Computed values

Calculations on N trapped at a vacancy of O in IrO2 [P42/mnm] (N next to 3 Ir and 1 O) with PBEsol on rescaled r²SCAN geometries (remark: not checked against measurements) yield a vacancy trapping energy of interstitial nitrogen neglecting zero-point energy (positive when trapping is favorable) of 5.44 eV and a vacancy trap binding energy for the nitrogen interstitial (attraction positive, r2SCAN ZPVE included) of 5.45 eV.
With r²SCAN+rVV10 on rescaled r²SCAN geometries, we obtain for N trapped at a vacancy of Si in Si2 W1 [I4/mmm] (N coordinated by 1 Si and 4 W) (remark: not checked against measurements) a vacancy trapping energy of interstitial nitrogen neglecting zero-point energy (positive when trapping is favorable) of 1.87 eV and a vacancy trap binding energy for the nitrogen interstitial (attraction positive, r2SCAN ZPVE included) of 1.91 eV.